Computed values

revPBE+D3(BJ) predicts that LiAgGeS3 [No. 4] (+2% biaxial strain parallel to (001)) has a calculated smallest direct gap of 1.696 eV.